The reaction N-Ta(NtBu)(NEt2)2* + NH3 + NH3 → N-Ta(NtBu)(NH2)(NEt2)* + HNEt2 + NH3 (co-reactant's ligand exchange; following N-H* + Ta(NtBu)(NEt2)3 → N-Ta(NtBu)(NEt2)2* + HNEt2; the grafted Ta is bonded to one NH of the surface) on (0001) surface of β-Si3N4 covered with NH2 (6.0 nm⁻²) and NH (6.0 nm⁻²) (computational cell spanning 1.50 nm^2) was studied in rev-vdW-DF2//r²SCAN+rVV10 (remark: not checked against measurements), where its co-adsorption energy of both molecules before reaction (negative if bound) equals -0.79 eV, its reaction energy (from the separated reactants to the separated products) equals 0.21 eV, its reaction energy (from the separated reactants to the separated products, at the best site found) equals 0.13 eV, its reaction energy (from the separated reactants to the adsorbed products, before desorption) equals -0.14 eV and its desorption energy of both gaseous products equals 0.35 eV.
Within RPBE//r²SCAN+rVV10, the reaction O-H* + Si2Cl6 + NH3 → O-Si(SiCl3)Cl2* + NH3·HCl (first ligand exchange; SiCl3 = trichlorosilyl) on (101) surface of α-cristobalite SiO2 with 4.9 Q³ silanols per nm² (computational cell spanning 1.63 nm^2) (remark: not checked against measurements) is found to have a co-adsorption energy of both molecules before reaction (negative if bound) of 0.05 eV.
The etch step (*Ge)(*Si)(*SiH)GeF + HF(g) + H2O(g) → (*Ge)(*SiH)GeF2 + *SiH + H2O(g) (HF breaking the Ge-Si back bond, with H2O as the proton's relay) on hydrogen-passivated Si0.5Ge0.5(100)-2×1 surface with a single H bonded to every dimer atom (at the reacting Ge, whose initial neighbours F, Si, Si and Ge sit at 1.77, 2.40, 2.47 and 2.44 Å, with cleavage of the 2.40 Å bond, lateral cell area 1.22 nm²) was studied in rev-vdW-DF2//r²SCAN+rVV10 (remark: not checked against measurements; one random arrangement of the alloy), where its co-adsorption energy of both molecules before reaction (negative if bound) equals -1.02 eV, its reaction energy (from the separated reactants to the separated products) equals -0.09 eV, its reaction energy (from the separated reactants to the adsorbed products, before desorption) equals -0.52 eV and its desorption energy of the gaseous product equals 0.43 eV.
The etch step (*Si)2(*SiH)SiH + H2O(g) + H2O(g) → (*Si)2SiH(OH) + *SiH2 + H2O(g) (H2O breaking the Si-Si dimer bond, with a second H2O as the proton's relay) on (2×1) Si(100) with H on every dimer atom, one each (in-plane supercell area: 1.18 nm2) was studied in RPBE//r²SCAN+rVV10 (remark: not checked against measurements), where its co-adsorption energy of both molecules before reaction (negative if bound) equals 0.13 eV.